Crystal  Space group  Functional  Electrons per atom (filled shells, Ge 4s)  Band centre from the valence band top (filled shells, Ge 4s) [eV]  Electrons per atom (filled shells, Ge 4p)  Electrons per atom (filled shells, S 3p)  Band centre from the valence band top (filled shells, S 3p) [eV]
germanium monosulfide  P3m1, no. 156  r²SCAN+rVV10  1.8  -7.09  2.0  4.4  -3.92